Compound & Case & Theory & Remark & Result \\
\hline
inward diffusion of S at the Si/Ti-terminated TiSi(210) surface & axes b < c < a, 1.0 S atoms/nm², from its most stable site on the surface to that up to 2.15 Å deep & RPBE + harmonic transition-state theory on rescaled rev-vdW-DF2 geometries and vibrations & not checked against measurements; the saddle leads to a state with a displaced host atom & log₁₀[k(200 °C)/s⁻¹] -29.9; log₁₀[k(300 °C)/s⁻¹] -22.6; log₁₀[k(400 °C)/s⁻¹] -17.4 \\
inward hopping of N at the Al termination of NiAl(100) & adsorbed nitrogen at 4.5 atoms per nm² (3 per cell), only the most loosely bound atom leaving the adlayer, from its most favorable surface site to its most favorable site at most 2.15 Å below the surface & RPBE + harmonic transition-state theory on rescaled rev-vdW-DF2 geometries and vibrations & not checked against measurements & log₁₀[k(200 °C)/s⁻¹] -7.3; log₁₀[k(300 °C)/s⁻¹] -3.8; log₁₀[k(400 °C)/s⁻¹] -1.3 \\
fluorine outdiffusion at the titanium (0001) surface & 1.9 F/nm², subsurface (≤ 2.15 Å deep) → surface, most stable site of each & rev-vdW-DF2 + harmonic transition-state theory & not checked against measurements; magnetic, but relaxed without spin & log₁₀[k(200 °C)/s⁻¹] 11.0; log₁₀[k(300 °C)/s⁻¹] 11.3; log₁₀[k(400 °C)/s⁻¹] 11.6 \\
inward diffusion of N at the stepped Ru(10-15) surface & the most weakly bound atom of an adsorbed layer of 9.9 N atoms/nm² (10 per cell), with the others left on the surface, from its most stable site up to 2.15 Å deep to that 2.15 to 4.3 Å deep & rev-vdW-DF2 + harmonic transition-state theory & not checked against measurements & log₁₀[k(200 °C)/s⁻¹] -8.6; log₁₀[k(300 °C)/s⁻¹] -4.8; log₁₀[k(400 °C)/s⁻¹] -2.1 \\
outward diffusion of O at the Co/Si-terminated CoSi2(110) surface & 1.2 O atoms/nm², from its most stable site up to 2.15 Å deep to that on the surface & BEEF-vdW + harmonic transition-state theory on rescaled rev-vdW-DF2 geometries and vibrations & not checked against measurements; a lower route may have been missed & log₁₀[k(200 °C)/s⁻¹] 5.5; log₁₀[k(300 °C)/s⁻¹] 6.8; log₁₀[k(400 °C)/s⁻¹] 7.7 \\
outward O diffusion at the mixed Si/Ti-terminated (131) surface of C54-TiSi₂ & axis order a < b < c, 1.4 O·nm⁻², most stable subsurface site within the first 2.15 Å → most stable surface site & RPBE + harmonic transition-state theory on rescaled rev-vdW-DF2 geometries and vibrations & not checked against measurements; run without spin, though it may be magnetic & log₁₀[k(200 °C)/s⁻¹] 11.9; log₁₀[k(300 °C)/s⁻¹] 12.1; log₁₀[k(400 °C)/s⁻¹] 12.2 \\
H diffusion into the Pd(111) surface & adsorbed hydrogen at 10.1 atoms/nm² (6 per cell), the least strongly bound atom entering from its preferred surface site to the preferred site 0–2.15 Å deep, co-adsorbates left on the surface, classical over-barrier hopping without tunneling & r²SCAN+rVV10 + harmonic transition-state theory on rescaled rev-vdW-DF2 geometries and vibrations & not checked against measurements & log₁₀[k(200 °C)/s⁻¹] 8.1; log₁₀[k(300 °C)/s⁻¹] 8.9; log₁₀[k(400 °C)/s⁻¹] 9.6 \\
phosphorus outdiffusion at the copper (100) surface & 1.7 P atoms/nm², from the most stable site 2.15–4.3 Å below the surface to the most stable surface site & RPBE + harmonic transition-state theory on rescaled rev-vdW-DF2 geometries and vibrations & not checked against measurements; the saddle leads to a state with a displaced host atom & log₁₀[k(200 °C)/s⁻¹] 11.1; log₁₀[k(300 °C)/s⁻¹] 11.4; log₁₀[k(400 °C)/s⁻¹] 11.6 \\
outward diffusion of oxygen at the Mo/Si-terminated tetragonal MoSi₂(110) surface & 1.9 O/nm², subsurface (≤ 2.15 Å deep) → surface, most stable site of each & RPBE + harmonic transition-state theory on rescaled rev-vdW-DF2 geometries and vibrations & not checked against measurements; a host atom moved far off its site; almost no barrier, so only a formal rate & log₁₀[k(200 °C)/s⁻¹] 13.0; log₁₀[k(300 °C)/s⁻¹] 13.1; log₁₀[k(400 °C)/s⁻¹] 13.1 \\
outward diffusive transport of hydrogen at the stepped (211)-oriented Rh surface & from the preferred subsurface site in the top 2.15 Å to the preferred adsorption site, at 1.4 H atoms per nm², without tunneling & RPBE + harmonic transition-state theory on rescaled rev-vdW-DF2 geometries and vibrations & the same calculation in rev-vdW-DF2 missed its lab check & log₁₀[k(200 °C)/s⁻¹] 11.6; log₁₀[k(300 °C)/s⁻¹] 11.8; log₁₀[k(400 °C)/s⁻¹] 12.0 \\
amorphous La2O3 & reaction La-O + NH3 → La-NH2 + H-O of one molecule with one La-O bond, at one 2.36 Å bond picked as typical, with the attacked La bonded to 6 O, and the leaving O to 4 La at angles of 100°, 120° and 133° to the bond & transition-state theory on r²SCAN+rVV10 & not checked against measurements; a learned potential made the glass; other bonds change too; may be several orders of magnitude too high; the search is unsure in glasses with a metal; includes the molecule's move from another atom, where it may react more easily; the attacked bond doesn't fully break; a higher saddle may lie on the way; no tunnelling or back reaction & log10 of the first-order rate constant in s⁻¹ at 25 °C for a molecule adjacent to the bond 2.2 \\
Al₂SiO₅ in the amorphous state & reaction Al-O + H2 → Al-H + H-O of one molecule with one Al-O bond, attack on Al bonded to 4 O, cleaving one typical 1.74 Å bond to O that links 3 Al, at 100° and 129° to that bond & transition-state theory on r²SCAN+rVV10 & not checked against measurements; a learned potential made the glass; other bonds change too; the search is unsure in glasses with a metal; the attacked bond doesn't fully break; a higher saddle may lie on the way; no tunnelling or back reaction & log10 of the first-order rate constant in s⁻¹ at 400 °C for a molecule adjacent to the bond 2.0; lg r at 400 °C (reaction frequency r per bond in s⁻¹, gas uptake equilibrated at 1 bar) -13.6; log10 of the first-order rate constant in s⁻¹ at 900 °C for a molecule adjacent to the bond 6.4; lg r at 900 °C (reaction frequency r per bond in s⁻¹, gas uptake equilibrated at 1 bar) -5.2 \\
GeS₂ in the amorphous state & reaction S-S + NH3 → S-NH2 + H-S of one molecule with one S-S bond, at one 2.05 Å bond picked for a low transition state and for a low product, with the attacked S bonded to 1 S and 1 Ge, and the leaving S to 1 S and 1 Ge at an angle of 104° to the bond & transition-state theory on r²SCAN+rVV10 & not checked against measurements; a learned potential made the glass; other bonds change too; may be several orders of magnitude too high; includes the molecule's move from another atom, where it may react more easily; no tunnelling or back reaction & log10 of the first-order rate constant in s⁻¹ at 25 °C for a molecule adjacent to the bond -19.9 \\
outward H diffusion step at the RuAl(110) surface terminated by Al and Ru & H areal density 1.3 nm⁻², initial state: most stable site 2.15–4.3 Å deep, final state: most stable subsurface site ≤ 2.15 Å deep, no tunneling & rev-vdW-DF2 + harmonic transition-state theory & not checked against measurements & log₁₀[k(200 °C)/s⁻¹] 11.1; log₁₀[k(300 °C)/s⁻¹] 11.5; log₁₀[k(400 °C)/s⁻¹] 11.8 \\
outward diffusion of F at the Al-terminated θ-CuAl2(001) surface & the most weakly bound atom of an adsorbed layer of 9.6 F atoms/nm² (7 per cell), with the others left on the surface, from its most stable site up to 2.15 Å deep to that on the surface & rev-vdW-DF2 + harmonic transition-state theory & not checked against measurements; the layer reconstructs the surface, and other reconstructions may be lower; a whole plane shifted sideways, so it may depend on the slab's size; metastable, as a structure with a displaced host atom lies lower; the saddle leads to a state with a displaced host atom & log₁₀[k(200 °C)/s⁻¹] 9.0; log₁₀[k(300 °C)/s⁻¹] 9.7; log₁₀[k(400 °C)/s⁻¹] 10.1 \\
outward diffusion of H at the Si-terminated PtSi(011) surface & axes b < a < c, the most weakly bound atom of an adsorbed layer of 10.1 H atoms/nm² (8 per cell), with the others left on the surface, from its most stable site 2.37 to 4.73 Å deep to that up to 2.37 Å deep, no tunneling & RPBE + harmonic transition-state theory on rescaled rev-vdW-DF2 geometries and vibrations & not checked against measurements & log₁₀[k(200 °C)/s⁻¹] 10.0; log₁₀[k(300 °C)/s⁻¹] 10.5; log₁₀[k(400 °C)/s⁻¹] 10.8 \\
SrTiO₃ in the amorphous state & reaction Sr-O + NH3 → Sr-NH2 + H-O of one molecule with one Sr-O bond, a single bond of length 2.54 Å selected for low TS energy, target Sr bound to 6 O, departing O bound to 1 Ti plus 3 Sr at 98°, 109° and 133° from the bond & transition-state theory on r²SCAN+rVV10 & not checked against measurements; a learned potential made the glass; other bonds change too; the search is unsure in glasses with a metal; the attacked bond doesn't fully break; no tunnelling or back reaction & log10 of the first-order rate constant in s⁻¹ at 400 °C for a molecule adjacent to the bond 9.8; lg r at 400 °C (reaction frequency r per bond in s⁻¹, gas uptake equilibrated at 1 bar) 3.3; log10 of the first-order rate constant in s⁻¹ at 900 °C for a molecule adjacent to the bond 11.2; lg r at 900 °C (reaction frequency r per bond in s⁻¹, gas uptake equilibrated at 1 bar) 3.9 \\
amorphous SiO2 with one OH group to six Si (modelled as Si36O75H6) & reaction Si-OH + H2S → Si-SH + H2O of one molecule with one Si-OH bond, at one 1.61 Å bond picked as typical, with the attacked Si bonded to 4 O, and the leaving O to 1 H and 1 Si at an angle of 117° to the bond & transition-state theory on r²SCAN+rVV10 & not checked against measurements; the glass is a bond-switching model; may be several orders of magnitude too high; the highest of 2 saddles; a higher saddle may lie on the way; no tunnelling or back reaction & log10 of the first-order rate constant in s⁻¹ at 25 °C for a molecule adjacent to the bond -19.7; lg r at 25 °C (reaction frequency r per bond in s⁻¹, gas uptake equilibrated at 1 bar) -24.2 \\
amorphous Nb2O5 & reaction Nb-O + HF → Nb-F + H-O of one molecule with one Nb-O bond, at one 1.9 Å bond picked as typical, with the attacked Nb bonded to 6 O, and the leaving O to 3 Nb at angles of 106° and 131° to the bond & transition-state theory on r²SCAN+rVV10 & not checked against measurements; a learned potential made the glass; other bonds change too; the search is unsure in glasses with a metal; includes the molecule's move from another atom, where it may react more easily; the attacked bond doesn't fully break; no tunnelling or back reaction & log10 of the first-order rate constant in s⁻¹ at 400 °C for a molecule adjacent to the bond 8.2; log10 of the first-order rate constant in s⁻¹ at 900 °C for a molecule adjacent to the bond 10.0 \\
hydrogen outdiffusion at the molybdenum (111) surface & adsorbed hydrogen at 15.5 atoms/nm² (8 per cell), the least strongly bound atom going from its preferred site ≤2.15 Å deep to its preferred surface site, co-adsorbates left on the surface, classical hopping without tunneling & r²SCAN+rVV10 + harmonic transition-state theory on rescaled rev-vdW-DF2 geometries and vibrations & not checked against measurements; a lower route may have been missed; rough, as the saddle is mainly a motion of other atoms & log₁₀[k(200 °C)/s⁻¹] 11.5; log₁₀[k(300 °C)/s⁻¹] 11.8; log₁₀[k(400 °C)/s⁻¹] 12.0 \\
outward diffusion of H at the Si-terminated Mo3Si(110) surface & the most weakly bound atom of an adsorbed layer of 10.3 H atoms/nm² (7 per cell), with the others left on the surface, from its most stable site up to 2.15 Å deep to that on the surface, no tunneling & BEEF-vdW + harmonic transition-state theory on rescaled rev-vdW-DF2 geometries and vibrations & not checked against measurements; a lower route may have been missed & log₁₀[k(200 °C)/s⁻¹] 9.6; log₁₀[k(300 °C)/s⁻¹] 10.3; log₁₀[k(400 °C)/s⁻¹] 10.7 \\
Si₂N₂O in the amorphous state & reaction Si-N + H2S → Si-SH + H-N of one molecule with one Si-N bond, one 1.72 Å bond picked for low TS energy and forming Si–N–Si angles of 87° and 122°, with 1 O and 3 N on the attacked Si and 3 Si on the leaving N & transition-state theory on r²SCAN+rVV10 & not checked against measurements; a learned potential made the glass; may be several orders of magnitude too high; rough, as the saddle's unstable mode wasn't resolved; the attacked bond doesn't fully break; no tunnelling or back reaction & log10 of the first-order rate constant in s⁻¹ at 25 °C for a molecule adjacent to the bond -1.9; lg r at 25 °C (reaction frequency r per bond in s⁻¹, gas uptake equilibrated at 1 bar) -17.3 \\
Si₂₂C₂₂O₃₃H₆₆ supercell representing low-k OSG (SiCOH) with one terminal methyl per Si & reaction Si-CH3 + CH3OH → Si-OCH3 + CH4 of one molecule with one Si-CH3 bond, scission of one 1.85 Å bond chosen for its low-energy product, with 3 O and 1 C around the attacked silicon and 3 H and 1 Si around the leaving carbon, whose other bonds lie 111°, 111° and 112° from it & transition-state theory on r²SCAN+rVV10 & not checked against measurements; the glass is a bond-switching model; may be several orders of magnitude too high; no tunnelling or back reaction & log10 of the first-order rate constant in s⁻¹ at 25 °C for a molecule adjacent to the bond -13.1; lg r at 25 °C (reaction frequency r per bond in s⁻¹, gas uptake equilibrated at 1 bar) -21.8 \\
outward diffusion of B at the ferromagnetic Ni(111) surface & 2.1 B atoms/nm², from its most stable site 2.15 to 4.3 Å deep to that up to 2.15 Å deep & RPBE + harmonic transition-state theory on rescaled rev-vdW-DF2 geometries and vibrations & not checked against measurements & log₁₀[k(200 °C)/s⁻¹] -1.6; log₁₀[k(300 °C)/s⁻¹] 1.0; log₁₀[k(400 °C)/s⁻¹] 2.9 \\
As₂Se₃ in the amorphous state & reaction Se-Se + H2 → Se-H + H-Se of one molecule with one Se-Se bond, at one 2.37 Å bond picked for a low product, with the attacked Se bonded to 1 Se and 1 As, and the leaving Se to 1 Se and 1 As at an angle of 97° to the bond & transition-state theory on r²SCAN+rVV10 & not checked against measurements; a learned potential made the glass; other bonds change too; may be several orders of magnitude too high; no tunnelling or back reaction & log10 of the first-order rate constant in s⁻¹ at 25 °C for a molecule adjacent to the bond -15.1; lg r at 25 °C (reaction frequency r per bond in s⁻¹, gas uptake equilibrated at 1 bar) -25.0 \\
TiO₂ in the amorphous state & reaction Ti-O + CH3OH → Ti-OCH3 + H-O of one molecule with one Ti-O bond, local geometry of one site selected for a low transition state: Ti–O 1.84 Å, Ti–O–Ti 101°, 6 O nearest neighbours at the attacked Ti, 2 Ti at the leaving O & transition-state theory on r²SCAN+rVV10 & not checked against measurements; a learned potential made the glass; other bonds change too; may be several orders of magnitude too high; the search is unsure in glasses with a metal; no tunnelling or back reaction & log10 of the first-order rate constant in s⁻¹ at 25 °C for a molecule adjacent to the bond 8.1 \\
outward N diffusion step at the Ti₅Si₃(0001) surface terminated by Si and Ti & N_sub → N_ads between lowest-energy sites, starting depth ≤ 2.15 Å, weakest-bound of 5 adatoms per cell (10.4 nm⁻²), the rest coadsorbed & BEEF-vdW + harmonic transition-state theory on rescaled rev-vdW-DF2 geometries and vibrations & not checked against measurements; metastable, as a structure with one of the layer's atoms under the surface lies lower; the highest saddle may be that of a move along the surface; rough, as the saddle is mainly a motion of other atoms & log₁₀[k(200 °C)/s⁻¹] -21.3; log₁₀[k(300 °C)/s⁻¹] -15.3; log₁₀[k(400 °C)/s⁻¹] -11.1 \\
GeSe₂ in the amorphous state & reaction Ge-Se + HCl → Ge-Cl + H-Se of one molecule with one Ge-Se bond, attack on Ge bonded to 4 Se, cleaving one typical 2.36 Å bond to Se that bridges 2 Ge at 102° & transition-state theory on r²SCAN+rVV10 & not checked against measurements; a learned potential made the glass; may be several orders of magnitude too high; no tunnelling or back reaction & log10 of the first-order rate constant in s⁻¹ at 25 °C for a molecule adjacent to the bond 2.6; lg r at 25 °C (reaction frequency r per bond in s⁻¹, gas uptake equilibrated at 1 bar) -12.6 \\
HfAl₂O₅ in the amorphous state & reaction Hf-O + H2 → Hf-H + H-O of one molecule with one Hf-O bond, one representative bond of length 2.11 Å between the attacked Hf (bound to 8 O) and the departing O (bound to 2 Al and 1 Hf, at 106° and 113° to the bond) & transition-state theory on r²SCAN+rVV10 & not checked against measurements; a learned potential made the glass; other bonds change too; the search is unsure in glasses with a metal; the attacked bond doesn't fully break; no tunnelling or back reaction & log10 of the first-order rate constant in s⁻¹ at 400 °C for a molecule adjacent to the bond 5.8; lg r at 400 °C (reaction frequency r per bond in s⁻¹, gas uptake equilibrated at 1 bar) -12.8; log10 of the first-order rate constant in s⁻¹ at 900 °C for a molecule adjacent to the bond 8.7; lg r at 900 °C (reaction frequency r per bond in s⁻¹, gas uptake equilibrated at 1 bar) -4.8 \\
outward diffusion of N at the Al-terminated Al3Ti(110) surface & 1.4 N atoms/nm², from its most stable site up to 2.15 Å deep to that on the surface & r²SCAN+rVV10 + harmonic transition-state theory on rescaled rev-vdW-DF2 geometries and vibrations & not checked against measurements & log₁₀[k(200 °C)/s⁻¹] 1.4; log₁₀[k(300 °C)/s⁻¹] 3.4; log₁₀[k(400 °C)/s⁻¹] 4.8 \\
La₂Si₂O₇ in the amorphous state & reaction Si-O + H2 → Si-H + H-O of one molecule with one Si-O bond, one reaction site chosen for a low transition state: 1.59 Å bond, attacked Si 4-fold coordinated by O, leaving O linked to 1 Si and 2 La, making angles of 94° and 114° with the bond & transition-state theory on r²SCAN+rVV10 & not checked against measurements; a learned potential made the glass; other bonds change too; the search is unsure in glasses with a metal; the attacked bond doesn't fully break; no tunnelling or back reaction & log10 of the first-order rate constant in s⁻¹ at 400 °C for a molecule adjacent to the bond 2.1; lg r at 400 °C (reaction frequency r per bond in s⁻¹, gas uptake equilibrated at 1 bar) -3.4; log10 of the first-order rate constant in s⁻¹ at 900 °C for a molecule adjacent to the bond 6.1; lg r at 900 °C (reaction frequency r per bond in s⁻¹, gas uptake equilibrated at 1 bar) 0.8 \\
BPSG dielectric containing three boron and two phosphorus atoms per 14 silicon atoms (represented by Si₂₈B₆P₄O₇₅) & reaction B-O + CH3OH → B-OCH3 + H-O of one molecule with one B-O bond, for one 1.38 Å B–O bond chosen for a low-energy transition state, attacked B bonded to 3 O, leaving O bonded to 1 B and 1 Si with a bond angle of 127° & transition-state theory on r²SCAN+rVV10 & not checked against measurements; the glass is a bond-switching model; may be several orders of magnitude too high; no tunnelling or back reaction & log10 of the first-order rate constant in s⁻¹ at 25 °C for a molecule adjacent to the bond -2.1; lg r at 25 °C (reaction frequency r per bond in s⁻¹, gas uptake equilibrated at 1 bar) -2.2 \\